Calculated properties

crystal; space group; system; method; remark; result
(10-10)-oriented Hf3Pt2NiAl3 surface; No. 189; thickness t = 12.2 Å; DFT-r2SCAN; -; work function 4.1 eV
Mg2Al2Se3Te2; No. 164; two-dimensional crystal, 1 ML; PBEsol+D3(BJ); -; electron affinity 3.0 eV
Cd2Zn3Hg3S6Se2; No. 1; -; DFT-r2SCAN; doubtful: it includes the strain energy of another functional's geometry; energy of mixing from CdZn3S3Se and CdHg3S3Se in the Cm structure 2.660 meV/atom
(001)-oriented dilithium oxide surface; No. 62; thickness t = 14.6 Å; DFT-HSE06; -; ionization potential 4.8 eV
CoZnSb; No. 216; neutral native Sb interstitial, 24-site supercell; DFT-r2SCAN; -; largest shift of a host atom 2.651 Å
(010)-oriented SrLaAgSTe2 surface; No. 63; thickness t = 21.6 Å; BEEF-vdW; -; ionization potential 4.2 eV
Ta2Ru3In; P4/mmm; neutral In vacancy, 24-atom cell; DFT-r2SCAN; -; density of states within about 0.4 eV of the Fermi level 0.568 states/eV per atom
Ti5Ge3; No. 193; Ta at the Ge position, site fraction 1/12; HSEsol; -; density of states within about 0.4 eV of the Fermi level 0.478 states/eV per atom
NaPoSe2; No. 141; -; DFT-PBEsol; -; density of states within about 0.2 eV of the Fermi level 0.224 states/eV per atom
Sn5Ge8Si; No. 44; -; DFT-r2SCAN; -; density of states within about 0.4 eV of the Fermi level 0.066 states/eV per atom
LaPdAgSn2; P4/nmm; -; DFT-HSE06; -; computed band gap 0.0 eV
Co3CuAl4; P2/m; (110) surface, 9.2 Å film; r2SCAN+rVV10; -; work function 4.7 eV
(101)-oriented Co2Cu5 surface; No. 139; thickness t = 10.0 Å; r2SCAN+rVV10; -; "density of states within about 0.2 eV of the Fermi level 0.460 states/eV per atom; spin polarisation near the Fermi level -33.90 %; largest spin moment on one atom 2.094 μB"
(110)-oriented TiNi2Ga surface; No. 123; thickness t = 6.4 Å; DFT (LDA); -; work function 4.4 eV
Ir4Co; I4/m; (110) surface, 8.4 Å film; DFT (LDA); -; "density of states within about 0.2 eV of the Fermi level 1.432 states/eV per atom; spin polarisation near the Fermi level -17.32 %; largest spin moment on one atom 1.067 μB"
(010)-oriented Sc4BBrCl4 surface; No. 12; thickness t = 3.6 Å; DFT-HSE06; -; computed smallest direct gap 0.977 eV